Relaxed structures from a DFT study of Sn on Si's site at the C core of the 90° Shockley partial in SiC (F-43m)

They can include metastable forms and reference structures, such as a clean host or a free molecule. Learned potentials proposed many of the starting structures, and made any amorphous part.

The defect in the dipole's cell (C288Si287Sn, charge -1, net moment 1 μB), relaxed in r2SCAN:
576
Lattice="15.0888 -15.1411 0.0158 16.9147 15.1411 -0.0209 0 0 12.3218" pbc="T T T"
C 15.716 -12.929 0.023
Si 17.463 -12.291 0.021
C 12.071 -10.398 0.02
C 17.396 -10.407 0.013
Si 13.847 -9.773 0.017
C 8.457 -7.85 0.019
C 13.822 -7.881 0.011
Si 15.602 -7.261 0.009
Si 10.251 -7.219 0.008
C 15.622 -5.379 0.006
Si 17.403 -4.758 0.002
Si 6.597 -4.691 0.016
Si 12.086 -4.706 0.004
C 27.808 -2.871 0.034
C 6.521 -2.801 0.012
C 12.183 -2.818 0.002
Si 2.872 -2.199 0.021
Si 14.021 -2.195 0.002
C 2.62 -0.311 0.044
C 14.282 -0.314 0.002
C 29.34 -0.32 0.008
Si 0.817 0.32 0.02
Si 27.521 0.305 0.019
Si 6.053 0.359 0.024
C 16.293 2.204 -0.004
C 27.285 2.206 0.021
Si 18.112 2.816 -0.006
Si 23.647 2.826 0.03
Si 29.062 2.844 0.008
Si 12.83 2.903 -0.001
C 18.168 4.718 -0.002
C 23.597 4.732 0.013
C 12.869 4.771 0.002
Si 19.97 5.329 -0.002
Si 14.634 5.38 0
Si 25.388 5.375 0.007
C 9.337 7.246 -0.011
C 19.975 7.239 0.001
C 14.635 7.261 0.004
Si 11.094 7.875 0.013
Si 16.402 7.886 0
Si 21.759 7.885 0.006
C 11.06 9.747 0.034
C 16.36 9.776 0.002
C 21.73 9.789 0
Si 12.805 10.389 0.014
Si 18.125 10.405 -0.001
C 18.028 12.295 -0.003
Si 14.448 12.927 0.005
Si 24.315 -2.271 0.065
C 24.115 -0.414 0.06
Si 10.911 0.506 0.138
Si 8.814 0.508 1.169
C 21.791 -0.546 1.416
C 20.035 -10.374 1.533
C 16.482 -7.899 1.549
C 21.774 -7.889 1.533
Si 18.248 -7.274 1.545
Si 23.544 -7.287 1.542
C 18.255 -5.408 1.543
C 23.526 -5.438 1.541
Si 20.021 -4.808 1.542
Si 9.364 -4.652 1.513
Si 14.761 -4.728 1.548
C 20.055 -2.963 1.54
C 9.403 -2.726 1.453
Si 21.796 -2.364 1.512
Si 16.67 -2.213 1.538
Si 11.33 -2.146 1.528
C 16.89 -0.329 1.546
Si 18.743 0.263 1.496
Si 30.194 0.32 1.546
C 3.266 2.224 1.543
C 13.652 2.223 1.538
C 18.999 2.168 1.517
C 8.453 2.322 1.469
Si 20.866 2.738 1.493
Si 15.437 2.845 1.535
Si 4.988 2.899 1.522
Si 10.204 2.952 1.524
C 15.501 4.736 1.538
C 20.877 4.675 1.523
C 10.223 4.8 1.534
Si 6.701 5.398 1.507
Si 11.991 5.392 1.539
Si 17.286 5.358 1.534
C 11.985 7.258 1.545
C 17.294 7.254 1.539
C 22.674 7.258 1.548
Si 13.745 7.885 1.542
Si 19.076 7.881 1.538
C 13.705 9.764 1.546
C 19.04 9.781 1.54
Si 15.456 10.402 1.541
Si 20.819 10.428 1.54
C 15.364 12.289 1.538
Si 17.107 12.93 1.536
C 16.902 14.822 1.535
C 13.067 -12.925 1.567
Si 14.826 -12.294 1.565
C 14.746 -10.406 1.558
Si 11.172 -9.754 1.563
Si 16.509 -9.779 1.554
C 11.149 -7.851 1.554
Si 7.549 -7.218 1.563
Si 12.939 -7.236 1.553
C 7.547 -5.288 1.553
C 12.961 -5.341 1.551
Si 25.257 -4.763 1.588
C 25.19 -2.86 1.64
C 3.822 -2.815 1.564
C 14.854 -2.839 1.55
Si 26.934 -2.244 1.59
Si 5.607 -2.145 1.575
C 26.813 -0.383 1.596
C 5.339 -0.258 1.621
C 11.749 -0.296 1.589
Si 3.485 0.34 1.575
Si 13.495 0.33 1.558
C 24.556 2.344 1.625
Si 26.372 2.857 1.574
C 26.308 4.757 1.55
Si 22.675 5.331 1.557
Sn 24.709 0.232 1.92
C 9.088 -0.274 2.896
Si 8.595 -2.099 3.026
Si 21.319 0.233 2.975
Si 7.583 2.947 3.018
C 7.585 4.8 3.042
C 15.724 -12.928 3.106
Si 17.472 -12.29 3.103
C 12.078 -10.394 3.103
C 17.4 -10.409 3.094
Si 13.853 -9.769 3.099
Si 19.153 -9.77 3.085
C 8.447 -7.863 3.103
C 13.828 -7.878 3.093
C 19.127 -7.903 3.084
Si 15.608 -7.256 3.089
Si 20.891 -7.29 3.079
Si 10.242 -7.214 3.09
C 15.631 -5.37 3.087
C 20.885 -5.443 3.081
C 10.252 -5.291 3.077
Si 22.646 -4.859 3.079
Si 12.074 -4.696 3.091
Si 17.414 -4.746 3.082
Si 6.648 -4.633 3.099
C 22.627 -3.04 3.064
C 17.499 -2.863 3.083
C 27.842 -2.888 3.106
C 12.15 -2.8 3.1
C 6.642 -2.667 3.099
Si 2.866 -2.201 3.099
Si 14.007 -2.188 3.092
Si 19.287 -2.247 3.072
C 19.501 -0.359 3.079
C 2.632 -0.31 3.1
C 14.271 -0.306 3.118
C 29.397 -0.321 3.1
Si 0.835 0.321 3.091
Si 16.081 0.318 3.088
Si 27.6 0.307 3.09
Si 10.861 0.351 3.092
C 21.71 2.127 3.065
C 11.018 2.241 3.059
C 16.294 2.209 3.073
C 27.308 2.207 3.103
C 5.828 2.348 3.074
Si 18.111 2.822 3.054
Si 12.795 2.859 3.072
Si 29.076 2.851 3.091
C 12.849 4.742 3.077
C 18.171 4.724 3.069
C 23.563 4.702 3.125
Si 19.973 5.335 3.062
Si 9.346 5.404 3.069
Si 14.624 5.365 3.076
Si 25.371 5.356 3.093
C 14.628 7.25 3.08
C 9.337 7.257 3.073
C 19.984 7.252 3.073
Si 11.098 7.874 3.081
Si 16.398 7.88 3.079
Si 21.774 7.904 3.083
C 11.072 9.739 3.093
C 16.357 9.77 3.08
C 21.76 9.83 3.08
Si 12.819 10.379 3.089
Si 18.122 10.402 3.079
C 18.025 12.293 3.077
Si 14.473 12.924 3.082
Si 6.016 0.498 3.224
Si 23.582 2.774 3.155
Si 24.3 -2.364 3.275
C 23.814 -0.603 3.893
Si 8.108 0.511 4.257
C 22.275 -0.516 4.381
Si 14.83 -12.294 4.649
C 14.748 -10.404 4.64
C 20.034 -10.37 4.634
Si 11.162 -9.769 4.64
Si 16.513 -9.774 4.635
C 11.142 -7.863 4.63
C 16.489 -7.89 4.63
C 21.778 -7.89 4.619
Si 18.257 -7.261 4.623
Si 23.545 -7.286 4.63
Si 7.543 -7.223 4.642
Si 12.936 -7.242 4.631
C 18.274 -5.386 4.623
C 23.538 -5.435 4.63
C 7.545 -5.294 4.639
C 12.962 -5.348 4.626
Si 20.047 -4.78 4.617
Si 9.359 -4.656 4.628
Si 14.764 -4.729 4.626
C 20.106 -2.912 4.616
C 3.804 -2.834 4.633
C 14.863 -2.842 4.626
C 9.394 -2.73 4.624
Si 21.87 -2.343 4.59
Si 26.961 -2.267 4.637
Si 16.674 -2.208 4.62
Si 5.572 -2.146 4.636
C 26.775 -0.368 4.589
C 16.906 -0.324 4.625
Si 18.71 0.301 4.6
Si 30.221 0.318 4.632
C 3.261 2.225 4.634
C 13.639 2.227 4.619
C 18.96 2.195 4.605
C 8.443 2.32 4.553
Si 15.432 2.846 4.612
Si 20.797 2.802 4.587
Si 4.985 2.905 4.627
Si 10.199 2.905 4.597
C 15.498 4.737 4.617
C 20.852 4.71 4.611
C 26.292 4.726 4.63
C 10.219 4.77 4.604
Si 22.654 5.347 4.639
Si 6.703 5.395 4.595
Si 11.985 5.38 4.617
Si 17.284 5.356 4.611
C 11.982 7.25 4.621
C 17.291 7.251 4.618
C 22.666 7.266 4.63
Si 13.746 7.874 4.622
Si 19.073 7.876 4.616
C 13.71 9.749 4.625
C 19.036 9.774 4.618
Si 15.46 10.395 4.623
Si 20.812 10.419 4.619
C 15.373 12.283 4.622
Si 17.116 12.928 4.622
C 16.932 14.823 4.624
C 13.07 -12.928 4.655
Si 25.297 -4.828 4.669
C 25.282 -2.987 4.714
Si 11.284 -2.149 4.654
C 5.166 -0.285 4.691
C 11.563 -0.265 4.698
Si 3.423 0.331 4.661
Si 13.424 0.344 4.65
C 24.588 2.139 4.721
Si 26.368 2.821 4.65
Si 25.016 0.251 4.993
C 7.825 -0.283 5.967
Si 21.469 0.253 5.998
Si 19.312 -2.229 6.144
Si 8.314 -2.136 6.099
C 19.596 -0.346 6.095
Si 27.58 0.264 6.134
C 21.694 2.153 6.11
Si 18.092 2.834 6.147
Si 7.593 2.932 6.105
C 7.583 4.785 6.128
Si 9.348 5.385 6.144
C 9.34 7.237 6.15
C 15.725 -12.927 6.192
Si 17.47 -12.286 6.186
C 12.063 -10.409 6.182
C 17.403 -10.4 6.176
Si 13.844 -9.775 6.179
Si 19.154 -9.746 6.167
C 8.443 -7.874 6.182
C 13.823 -7.88 6.173
C 19.137 -7.876 6.164
Si 15.607 -7.254 6.17
Si 20.906 -7.261 6.159
Si 10.24 -7.234 6.17
C 15.634 -5.365 6.167
C 20.921 -5.391 6.159
C 10.265 -5.323 6.156
Si 22.693 -4.792 6.167
Si 6.596 -4.692 6.178
Si 12.082 -4.711 6.166
Si 17.421 -4.738 6.162
C 17.515 -2.852 6.158
C 22.745 -2.909 6.154
C 27.842 -2.912 6.179
C 6.52 -2.802 6.174
C 12.181 -2.82 6.164
Si 2.875 -2.199 6.186
Si 14.018 -2.195 6.165
C 2.63 -0.312 6.214
C 14.277 -0.311 6.167
C 29.378 -0.335 6.163
Si 0.834 0.321 6.197
Si 16.079 0.321 6.154
Si 6.053 0.359 6.186
C 16.282 2.211 6.156
C 27.286 2.163 6.186
C 5.879 2.252 6.151
C 11.076 2.35 6.154
Si 23.55 2.759 6.195
Si 29.06 2.835 6.175
Si 12.83 2.905 6.159
C 18.161 4.727 6.157
C 23.555 4.688 6.176
C 12.869 4.773 6.16
Si 19.959 5.343 6.155
Si 25.356 5.338 6.168
Si 14.635 5.38 6.161
C 19.97 7.246 6.161
C 14.634 7.26 6.165
Si 11.103 7.851 6.171
Si 16.402 7.883 6.162
Si 21.756 7.889 6.167
C 11.079 9.708 6.193
C 16.36 9.771 6.165
C 21.727 9.791 6.162
Si 12.822 10.359 6.167
Si 18.126 10.401 6.162
C 18.031 12.292 6.164
Si 14.47 12.909 6.163
Si 24.518 -2.325 6.296
Si 10.909 0.506 6.3
C 25.081 -0.503 6.761
Si 8.813 0.507 7.331
C 26.589 -0.491 7.524
C 9.402 -2.729 7.614
C 22.133 -0.386 7.57
C 8.453 2.32 7.63
C 13.066 -12.933 7.729
Si 14.825 -12.295 7.727
C 14.745 -10.406 7.718
C 20.036 -10.373 7.695
Si 11.136 -9.799 7.721
Si 16.511 -9.773 7.714
C 11.13 -7.882 7.713
C 16.49 -7.887 7.709
C 21.775 -7.891 7.695
Si 12.928 -7.251 7.713
Si 18.26 -7.255 7.704
Si 23.544 -7.3 7.701
Si 7.544 -7.226 7.722
C 23.535 -5.457 7.702
C 12.957 -5.35 7.711
C 18.282 -5.376 7.701
C 7.545 -5.293 7.713
Si 20.056 -4.76 7.697
Si 9.361 -4.656 7.674
Si 14.762 -4.729 7.708
C 20.129 -2.879 7.685
C 3.822 -2.816 7.728
C 14.861 -2.837 7.708
Si 21.903 -2.277 7.677
Si 26.954 -2.329 7.726
Si 16.679 -2.207 7.698
Si 5.607 -2.145 7.738
Si 11.328 -2.147 7.69
C 16.919 -0.322 7.686
Si 3.489 0.34 7.742
Si 13.492 0.332 7.721
Si 18.747 0.3 7.661
Si 30.179 0.313 7.71
C 3.269 2.225 7.707
C 13.652 2.225 7.702
C 18.968 2.19 7.683
Si 26.275 2.729 7.715
Si 15.437 2.849 7.703
Si 20.804 2.794 7.676
Si 4.989 2.9 7.685
Si 10.205 2.949 7.686
C 15.501 4.738 7.703
C 20.855 4.702 7.694
C 26.251 4.672 7.704
C 10.224 4.796 7.696
Si 22.659 5.331 7.717
Si 6.701 5.397 7.668
Si 11.992 5.386 7.703
Si 17.286 5.358 7.703
C 11.986 7.248 7.713
C 17.293 7.252 7.705
C 22.668 7.256 7.707
Si 13.745 7.878 7.709
Si 19.075 7.879 7.705
C 13.705 9.757 7.716
C 19.04 9.779 7.705
Si 15.457 10.395 7.708
Si 20.818 10.428 7.703
C 15.363 12.281 7.707
Si 17.105 12.927 7.704
C 16.893 14.82 7.705
Si 25.283 -4.846 7.765
C 25.258 -3.011 7.835
C 5.341 -0.259 7.785
C 11.747 -0.296 7.751
C 24.386 2.114 7.775
Si 23.882 0.233 7.935
C 9.088 -0.274 9.057
Si 21.326 0.253 9.127
Si 19.153 -9.767 9.244
C 19.128 -7.898 9.242
Si 15.605 -7.257 9.249
Si 20.891 -7.283 9.236
Si 10.237 -7.224 9.25
C 15.634 -5.37 9.245
C 20.889 -5.43 9.236
C 10.251 -5.297 9.235
Si 22.654 -4.857 9.231
Si 17.419 -4.74 9.241
C 22.655 -3.038 9.207
C 17.512 -2.856 9.234
Si 19.303 -2.233 9.228
Si 8.595 -2.1 9.187
C 19.534 -0.349 9.213
C 29.273 -0.332 9.21
Si 16.097 0.318 9.25
Si 27.399 0.269 9.18
C 21.678 2.142 9.225
C 11.019 2.241 9.221
C 16.298 2.208 9.241
C 27.259 2.171 9.233
C 5.829 2.347 9.235
Si 18.115 2.819 9.246
Si 29.044 2.824 9.235
Si 7.583 2.945 9.178
Si 12.796 2.859 9.238
C 12.849 4.741 9.243
C 18.172 4.72 9.242
C 7.584 4.797 9.202
Si 19.974 5.333 9.248
Si 25.359 5.337 9.248
Si 9.346 5.398 9.231
Si 14.623 5.365 9.244
C 9.336 7.249 9.235
C 19.984 7.249 9.245
C 14.626 7.25 9.249
Si 16.397 7.879 9.246
Si 21.773 7.903 9.246
C 16.354 9.77 9.248
C 21.76 9.828 9.241
Si 18.121 10.401 9.244
C 18.021 12.292 9.242
Si 14.448 12.92 9.242
C 15.723 -12.928 9.266
Si 17.471 -12.29 9.264
C 12.059 -10.416 9.258
C 17.399 -10.407 9.253
Si 13.84 -9.78 9.256
C 8.444 -7.875 9.259
C 13.822 -7.886 9.251
Si 12.073 -4.7 9.25
Si 6.648 -4.635 9.259
C 27.823 -2.889 9.287
C 12.151 -2.802 9.258
C 6.642 -2.668 9.26
Si 2.863 -2.201 9.262
Si 14.01 -2.189 9.251
C 2.625 -0.31 9.264
C 14.281 -0.306 9.27
Si 0.824 0.32 9.255
Si 10.861 0.351 9.254
Si 23.544 2.77 9.303
C 23.554 4.693 9.272
Si 11.101 7.855 9.258
C 11.075 9.709 9.283
Si 12.81 10.371 9.263
Si 24.337 -2.353 9.351
Si 6.018 0.498 9.386
C 23.846 -0.526 9.666
C 22.347 -0.546 10.411
Si 8.109 0.511 10.418
Si 21.858 -2.351 10.726
C 8.444 2.32 10.714
C 13.048 -12.932 10.8
Si 14.816 -12.301 10.802
C 14.741 -10.41 10.797
C 20.032 -10.372 10.793
Si 11.163 -9.768 10.798
Si 16.507 -9.779 10.793
C 11.144 -7.862 10.789
C 16.483 -7.895 10.789
C 21.773 -7.893 10.776
Si 18.252 -7.265 10.783
Si 23.54 -7.289 10.787
Si 7.547 -7.221 10.8
Si 12.936 -7.243 10.79
C 18.267 -5.392 10.781
C 23.524 -5.442 10.787
C 7.547 -5.293 10.797
C 12.962 -5.349 10.785
Si 20.038 -4.782 10.775
Si 25.268 -4.803 10.829
Si 9.361 -4.655 10.787
Si 14.763 -4.731 10.785
C 20.093 -2.912 10.765
C 3.805 -2.835 10.794
C 14.864 -2.845 10.782
C 9.396 -2.729 10.784
Si 16.678 -2.213 10.782
Si 26.909 -2.247 10.82
Si 5.572 -2.146 10.797
Si 11.287 -2.148 10.814
C 26.699 -0.351 10.784
C 16.918 -0.33 10.773
Si 3.422 0.331 10.819
Si 13.433 0.342 10.809
Si 18.763 0.272 10.801
Si 30.143 0.314 10.77
C 3.259 2.224 10.793
C 13.641 2.225 10.782
C 18.993 2.174 10.788
C 24.588 2.179 10.823
Si 15.436 2.842 10.78
Si 20.845 2.753 10.793
Si 26.361 2.828 10.791
Si 4.983 2.904 10.787
Si 10.199 2.905 10.76
C 15.499 4.734 10.781
C 20.869 4.685 10.791
C 26.297 4.733 10.785
C 10.218 4.771 10.767
Si 22.665 5.347 10.801
Si 6.7 5.393 10.752
Si 11.985 5.38 10.785
Si 17.286 5.353 10.782
C 11.982 7.248 10.796
C 17.293 7.249 10.783
C 22.669 7.266 10.788
Si 13.742 7.88 10.791
Si 19.074 7.874 10.783
C 13.702 9.759 10.799
C 19.036 9.773 10.781
Si 15.453 10.402 10.788
Si 20.813 10.418 10.78
C 15.356 12.293 10.785
Si 17.101 12.931 10.78
C 16.885 14.824 10.769
C 25.217 -2.945 10.871
C 5.165 -0.285 10.851
C 11.567 -0.265 10.856
Si 24.91 0.28 10.916
C 7.826 -0.283 12.128
Si 22.312 0.201 12.179
Si 19.147 -9.756 12.326
C 19.124 -7.892 12.324
Si 20.89 -7.28 12.316
C 20.886 -5.427 12.318
C 10.27 -5.313 12.315
Si 22.647 -4.829 12.32
C 22.634 -2.992 12.306
C 17.483 -2.891 12.32
Si 19.272 -2.258 12.316
Si 8.315 -2.135 12.259
C 19.456 -0.45 12.309
Si 16.093 0.311 12.314
C 21.874 2.115 12.283
C 5.879 2.253 12.311
C 11.075 2.35 12.315
Si 7.593 2.934 12.266
C 7.582 4.788 12.288
Si 9.347 5.392 12.305
